1. isolated neutral B–Rh diatomic system, lowest-lying state found, classical elastic scattering, repulsive part of the interaction, vs. relative kinetic energy: scalar-relativistic CCSD(T) (remark: not checked against measurements) transport cross section at 100 eV 2.26 Å², transport cross section at 300 eV 1.34 Å², transport cross section at 1000 eV 0.620 Å², transport cross section at 3000 eV 0.269 Å²
2. isolated neutral Au–Pb diatomic system, lowest-lying state found, classical elastic scattering, repulsive part of the interaction, vs. relative kinetic energy: scalar-relativistic CCSD(T) (remark: not checked against measurements) transport cross section at 100 eV 6.23 Å², transport cross section at 300 eV 4.17 Å²